| Crystal | Symmetry | Method | Result |
|---|---|---|---|
| Mg₂PoS | I4̄2d | r2SCAN shifted to the HSE06 gap + SOC | index of refraction at 589 nm for light polarized perpendicular to the c-axis 2.56; refractive index along the c axis at 589 nm 2.61 |
| La2Pd4As3Te | P-4m2 | r²SCAN | unscreened Drude plasma energy 3.87 eV; lowest of the three principal unscreened plasma energies 3.20 eV; first (lowest) plasmon energy 14.06 eV; absorptance averaged over the solar spectrum in the opaque limit 47 %; luminous transmittance T_lum for a 10 nm thin film 32 %; spectral width of the hyperbolic regime 0.00 eV |